Simulation summary

At the r2SCAN level, Mg2Cd3S4Te (R3m) (remark: without LO-TO splitting) shows a highest-frequency Γ mode without LO–TO splitting of 379 cm^-1. At the MACE-MPA-0 (machine-learned potential) level, PdNiCuIn (I-4m2) (remark: without LO-TO splitting) shows a highest-frequency Γ mode without LO–TO splitting of 195 cm^-1. According to PBEsol, ZnTeO4 (P2/c) (+1.2% biaxial strain in the (010) plane) (remark: without LO-TO splitting) has a highest-frequency Γ mode without LO–TO splitting of 738 cm^-1. According to rigid-ion Morse (force field), BaZnO2 (P3121) (uniaxially strained by -1% along [1-100]) (remark: without LO-TO splitting) has a highest-frequency Γ mode without LO–TO splitting of 722 cm^-1. According to r2SCAN, PdInNiSn2 (P3m1) (cell parameters taken from PdAuNiSn2) (remark: without LO-TO splitting) has a highest-frequency Γ mode without LO–TO splitting of 188 cm^-1. At the PET-OMAD-S (machine-learned potential) level, InGa3PSb3 (P3m1) (uniaxially strained by -3% along [1-100]) (remark: without LO-TO splitting) shows a highest-frequency Γ mode without LO–TO splitting of 306 cm^-1. According to HSEsol, RhPd3Zn4 (P4/mmm) (remark: without LO-TO splitting) has a highest-frequency Γ mode without LO–TO splitting of 242 cm^-1. At the CHGNet 0.3.0+D3(BJ) (machine-learned potential) level, SbI3Br2Cl6 (P-1) (remark: without LO-TO splitting) shows a highest-frequency Γ mode without LO–TO splitting of 317 cm^-1.